According to HSE06, C49 titanium disilicide (-1% biaxial strain in the (100) plane) (remark: without LO-TO splitting) has a top zone-centre optical mode of 485 cm-1. According to PBEsol, RbCs₂P in Fm-3m, cubic has a min. optical phonon freq. at Γ (imag. as negative) of 55.66 cm-1 and a birefringence n∥ − n⊥ relative to the optic axis of 0.000. At the SCAN0 level, K₃NaMoWO₈ in P3m1, trigonal (+1% uniaxial strain along [11-20], other dimensions held) (remark: doubtful: the cells may differ in a second way, such as a distortion that only some of them made, so their differences needn't come from the stated change) shows a calculated Eg of 7.33 eV. According to PET-MAD-S 1.6 (machine-learned potential), silicon (Si) in Ia-3, cubic (-1.6% biaxial strain in the (001) plane) has a strain energy Es of 5.665 meV/atom and a mean in-plane stress (negative in compression) of -3.168 GPa. According to r²SCAN, PbSnSSe in R3m, rhombohedral (at 4.5 GPa) has a volumetric change of -6.973 %. At the AM05 level, GeSi₁₀C in P3m1, trigonal shows an enthalpy of formation of 0.18 eV atom⁻¹. According to r²SCAN, Sr₂ZrTiO₆ in C2/m, monoclinic (+1.6% biaxial strain in the (001) plane, other dimensions held) has a mean nearest-neighbor separation of 2.114 angstrom, a shortest Sr–neighbor distance in the first coordination shell of 2.572 angstrom and a maximum distance from Sr to its first-shell neighbors of 2.701 angstrom. According to mBEEF, Ga₂S₂Te in I4₁md, tetragonal has an enthalpy of formation of -0.65 eV atom⁻¹. According to r²SCAN, LiO₈ in Cm, monoclinic (at 3 GPa) (remark: without LO-TO splitting) has a top zone-centre optical mode of 1548 cm-1. According to BLYP, LaN₂ in C2/c, monoclinic has an enthalpy of formation of -0.86 eV atom⁻¹. According to PBEsol, Sn3HfO8 in Immm has a calculated minimum vertical band gap of 1.684 eV. According to r²SCAN, In₆P₃As₂Sb in P-4m2, tetragonal has a mean atomic volume of 28.1 Å^3/atom.